Relaxed structures from a DFT study of the gas-phase oxidative addition RhCl(CO) + PH3 → RhH(PH2)Cl(CO)

They can include metastable forms and fragments. Learned potentials proposed many of the starting structures.

A free molecule (1 C, 1 Cl, 3 H, 1 O, 1 P and 1 Rh atoms, singlet), relaxed in ωB97X-D3(BJ):
8
pbc="F F F"
Rh -0.289 0.958 0.374
C -1.544 0.342 -0.868
O -2.276 -0.046 -1.648
Cl 1.157 1.842 1.849
H 0.669 0.915 -0.782
P 0.299 -1.18 0.781
H 1.71 -1.05 0.801
H 0.273 -1.78 -0.507

The reactants' complex (1 C, 1 Cl, 3 H, 1 O, 1 P and 1 Rh atoms, triplet), relaxed in ωB97X-D3(BJ):
8
pbc="F F F"
Rh -0.086 -1.159 0.656
C -1.908 -0.786 1.16
O -2.978 -0.488 1.415
Cl 2.03 -2.062 0.331
P 0.539 0.747 -0.613
H -0.269 1.865 -0.915
H 0.999 0.457 -1.911
H 1.672 1.427 -0.124
